r2SCAN meta-GGA predicts that F occupying the oxygen site in a-InGaZnO4 cooled from the melt at 270 K/ps (at an O site originally bonded to Ga at 1.82 Å, In at 2.14 Å, In at 2.32 Å) (remark: a learned potential made the glass; not checked against measurements; one site in one model) has a reaction energy of filling the O vacancy (negative if favourable) (from ½F2, charge 0 when empty and +1 when filled, Fermi level at the conduction band minimum) of -4.58 eV and a reaction energy of filling the O vacancy (negative if favourable) (from ½F2, charge +2 when empty and +1 when filled, Fermi level at the conduction band minimum) of -4.14 eV.